{"compound": "HfGe2N4", "space_group": "I-42d", "method": "hybrid DFT (HSE06)", "remark": "doubtful: it includes the strain energy of another functional's geometry", "energy relative to the composition-weighted average of Hf3N4 and Ge3N4 in their I-43d forms [meV atom⁻¹]": 90.15}